Simulation summary

compound; space group; method; remark; volume [Å³ per atom]
AuAsP2O7; C2; MACE-MPA-0 (machine-learned potential); -; 14
Ta2NbAl9; Fmmm; PBE; -; 16
Li3NbO8V3; R-3m; MACE-MPA-0 (machine-learned potential); not the ground state; 11
MoSe4W; P-6m2; r2SCAN+rVV10; -; 21